[binary-encounter-Bethe (BEB) theory on G0W0 levels//ωB97X-D3(BJ)] gaseous ZrCl2(OMe)2, name: dichlorodimethoxozirconium (remark: not checked against measurements): σ_ion (total, electron impact, 12 eV) = 0.330 Å², σ_ion (total, electron impact, 15 eV) = 2.81 Å², σ_ion (total, electron impact, 20 eV) = 7.38 Å², σ_ion (total, electron impact, 30 eV) = 13.8 Å², σ_ion (total, electron impact, 50 eV) = 19.3 Å², σ_ion (total, electron impact, 70 eV) = 20.6 Å²